DFT results

Within PBEsol, orthorhombic CKN [Pnma] is found to have a cell volume per atom of 38.4 A^3/atom.
TaPtCuZn [F-43m] was studied in r2SCAN, where its density of states N(E) averaged over approximately EF ± 0.2 eV equals 0.306 states/eV per atom, its average electron speed at the Fermi level equals 3.069 10⁵ m/s and its orientationally averaged ρλ figure of merit equals 37.23 10⁻¹⁶ Ω m².